{"formula": "K2MgGeSe4", "case": "(100) film, about 12 Å thick (on the ordered crystal's own axes)", "xc": "HSE06", "valence band maximum below the vacuum level [eV]": 6.4}
{"formula": "CoCu2Al2", "sg": "I4mm", "case": "(110) surface, 4.2 Å film", "xc": "r2SCAN+rVV10", "density of states within about 0.2 eV of the Fermi energy [states/eV per atom]": 0.344, "electron spin polarization in an energy window around EF [%]": -1.53, "maximum site-projected spin moment [μ_B]": 1.683}
{"formula": "InPt2Sr2", "sg": "#15", "case": "(100) surface plane, film thickness 9.9 Å", "xc": "AM05", "remark": "doubtful: it includes the strain energy of another functional's geometry", "surface energy [J/m^2]": 1.0}
{"formula": "AgAl5Co4", "sg": "#123", "xc": "HSE06", "density of states within about 0.2 eV of the Fermi energy [states/eV per atom]": 0.293}